First-principles data

C6H6S6 (P21/c) by r²SCAN+D3(BJ) -> enthalpy of formation 0.04 eV/atom
LaGaO3 (Pm-3m) by rSCAN -> enthalpy of formation -2.92 eV/atom
ordered SnPbSe0.5Te1.5 (I4/mmm) by PBEsol -> enthalpy of formation -0.34 eV/atom
La4PdAuSn8 (Cm) by r²SCAN -> enthalpy of formation -0.77 eV/atom
Pt2Pb3Se3Te2 (R-3m) by r²SCAN -> enthalpy of formation -0.24 eV/atom
Ca6AlSnO2 (Fm-3m) by HSE06 (remark: doubtful: it includes the strain energy of another functional's geometry) -> enthalpy of formation -1.47 eV/atom
Rb2SCl4Br2 (I4/mmm) by LDA (remark: doubtful: it includes the strain energy of another functional's geometry) -> enthalpy of formation -1.38 eV/atom
La2MnZnAs2Se2 (P-4m2) by PBEsol (remark: not the ground state) -> enthalpy of formation -0.93 eV/atom
YPO4 (P6222) by HSE06 -> enthalpy of formation -3.07 eV/atom
Ge2PbS3 (P-3m1) by PET-OMAD-S (machine-learned potential) -> enthalpy of formation -0.35 eV/atom
Ag7Ga3 (C2/m) by HSE06 -> enthalpy of formation -0.01 eV/atom
LaPtGaN (P4/nmm) by PBEsol -> enthalpy of formation -1.05 eV/atom